{"compound": "Sr2SF2", "space_group": "P-3m1", "method": "PBEsol", "conduction-band effective mass [m0]": 0.47}